DFT results

When the removal of one surface atom as SiF4(g) on F-exchanged Si(100)-(2×1):Cl (one Cl per dimer atom) with 6.8 Cl per nm² converted to F (periodic surface cell, 1.18 nm² in area) is calculated with rev-vdW-DF2//r²SCAN+rVV10 (remark: not checked against measurements; an upper bound), the E_rem, lowest value among the sites found, any ligands sourced from the surface is 3.76 eV.
When the band of the symmetric C-H stretch of CH3 bonded to Si (6 modes per cell) on amorphous SiO2 with 4.1 Si-CH3 per nm² (1.5 nm² cell) is calculated with r²SCAN+rVV10 (remark: one small patch, and a learned potential made the glass), the mean internuclear distance r of the bonds taking part in the stretch is 1.093 Å and the interatomic force constant along the bond axis, from the Cartesian Hessian is 30.4 eV/Å².
We ran r²SCAN+rVV10 on the band of the C-H stretch of CH3 bonded to N (the higher in wavenumber of 2 such; 2 modes per cell) at the reacting site after the step Ge-H* + SiMe3(NMe2) → Ge-NMe2* + SiHMe3 on H-passivated Ge(100)-2×1 surface made up of H–Ge–Ge–H dimers (computational cell 1.3 nm² in area) (remark: the product may have lower forms) and found that its harmonic vibrational frequency of the band's lowest mode is 3005 cm^-1, its ν̃_harm of the band's highest-wavenumber component is 3015 cm^-1, its harmonic infrared absorption frequency for surface-normal polarisation is 3012 cm^-1 and its ν̃_harm for in-plane polarised light is 3007 cm^-1.
We ran optB88-vdW//rev-vdW-DF2 on the bond scission of adsorbed CH2CHCO that gives CHCHCO* and H* on ruthenium (0001) (remark: not checked against measurements) and found that its reaction energy for separately adsorbed reactants and products is -0.31 eV.
When gallium-site strontium in β-gallia (most stable geometry for each charge state) is calculated with HSE06 (remark: not checked against measurements), the ΔEf (q = -1, EF = E_VBM) at a hydrostatic volume change ΔV/V0 = -1.5% is 308 meV, the ΔEf (q = -1, EF = E_VBM) at a hydrostatic volume change ΔV/V0 = +1.5% is -305 meV, the E_form(ε_biax = -2%) − E_form(ε_biax = 0), (001) plane, q = -1, EF = EV is 637 meV, the E_form(ε_biax = +2%) − E_form(ε_biax = 0), (001) plane, q = -1, EF = EV is -773 meV, the formation energy relative to the unstrained crystal at -1% strain under [100] uniaxial stress, charge -1, Fermi energy at the valence band edge is 68 meV and the formation energy relative to the unstrained crystal at +1% strain under [100] uniaxial stress, charge -1, Fermi energy at the valence band edge is -71 meV.
We ran HSE06-D3(BJ)//r²SCAN+rVV10 on the etch step (*Ge)GeCl3 + Cl(g) → *Ge• + GeCl4(g) (Cl• breaking the last Ge-Ge back bond; once the site has reacted with 2 Cl2) on Si0.5Ge0.5(100) (2×1) reconstruction with one Cl on each atom of the dimers (initial coordination shell of one Ge at the site: 3 Cl at 2.17, 2.17 and 2.18 Å, 1 Ge at 2.57 Å, supercell area 1.22 nm²) (remark: this method missed its lab check on barriers; a lower path may exist; includes the strain of a crowded layer; one random arrangement of the alloy; semilocal DFT tends to lower or remove radicals' barriers) and found that its activation barrier relative to the adsorbed state is 0.47 eV, its reverse activation barrier relative to the adsorbed products is 3.72 eV and its overall barrier height with desorption, max(Ej − Ei) for state j after state i is 0.47 eV.
We ran RPBE//rev-vdW-DF2 on the reaction CH2CC(O)CCHCHC* → CHCC(O)CCHCHC* + H* on Ir(111) and found that its forward barrier Ea,fwd, referenced to the adsorbed reactant is 0.52 eV.
We ran rev-vdW-DF2 on scission of SiCH3* into CH3* and Si* on the (100) face of the δ phase of Ni2Si terminated by Ni (axes b < a < c) (remark: this method missed its lab check; the surface itself rearranges) and found that its forward barrier Ea,fwd, referenced to the adsorbed reactant is 0.92 eV.
We ran rev-vdW-DF2 on cyclo[C(O)CH2CHCHCHCHCH2CH]* → cyclo[C(O)CH2CHCHCHCHCHCH]* + H* on Cu(111) and found that its r(C···H) of the scissile bond in the transition structure is 1.62 Å, its imaginary frequency of the transition state (magnitude, rigid slab) is 1123 cm^-1, its net Bader charge on the adsorbate in the activated complex is -0.80 e and its ΔZPE‡ (forward) is -0.19 eV.
We ran r²SCAN+rVV10//rev-vdW-DF2 on SiSiSi* on Mo(110) (remark: the same calculation in rev-vdW-DF2 missed its lab check) and found that its formation energy relative to SiH4(g) and H2(g) is -3.47 eV.
When EtCOOH adsorbed on W(110), with half a layer of O in threefold hollows (2×1) (undissociated, 0.88 molecules/nm²) is calculated with r²SCAN+rVV10, the shortest adsorbate–surface O–W distance is 2.19 Å, the shortest hydrogen-to-acceptor distance, O-H···O, with the H from the adsorbate is 1.54 Å, the largest Δr(C–O) upon adsorption is -0.066 Å, the largest Δr(O–H) upon adsorption is 0.057 Å and the largest Δd(C-C) on adsorption is 0.021 Å.
We ran r²SCAN+rVV10 on sulfur-substituted Zn0.67Mg0.33O in the wurtzite structure at an anion-site concentration of 2.08% (relaxed lattice parameters and positions (zero stress), one Zn32Mg16O47S SQS, no configurational averaging) and found that its CN_eff(S) is 4.0 and its mean bond distance of S to its bonded neighbours is 2.250 Å.